DFT results

Sr2EuRuO6 in P21/c, at 300 K
functional: r²SCAN
frequency ω at which the normalized cumulative κL of 100 nm grains reaches 50%: 66 cm-1
frequency ω at which the normalized cumulative κL of 100 nm grains reaches 90%: 174 cm-1

PdSO4 (palladous sulfate) in C2/c
functional: r²SCAN
pressure derivative of the highest mode frequency: 0.6 cm-1/GPa
Grüneisen constant of the highest-frequency vibration: 0.01
minimum mode Grüneisen parameter γ_min (ω ≥ 50 cm-1): -1.6
bulk modulus B: 18 GPa

Co4Se8Sn in F-43m
functional: r²SCAN
remark: signs depend on the cell's orientation
piezoelectric coefficient e14: 0.05 C/m²

CsGa7 in R-3m, electrons
functional: r2SCAN + spin-orbit coupling
remark: The undoped crystal's own electrons and holes change the coefficient by 10 μV/K or more up to 10²¹ per cm³ at 300 K, up to 10²¹ at 600 K and up to 10²¹ at 900 K, and the second set's often at heavier doping and lower temperature too. Those values hang on the overlap, and on giving electrons and holes the same relaxation time. r2SCAN can close a real gap. HSE06 gives these bands no gap
peak thermoelectric power factor per relaxation time at 300 K: 10 ×10¹⁰ W/(m K² s)
peak thermoelectric power factor per relaxation time at 600 K: 22 ×10¹⁰ W/(m K² s)
peak thermoelectric power factor per relaxation time at 900 K: 30 ×10¹⁰ W/(m K² s)